DFT results

[r2SCAN meta-GGA] intermetallic Mg5ZnSn [P4/mmm]: formation energy = -0.09 eV/atom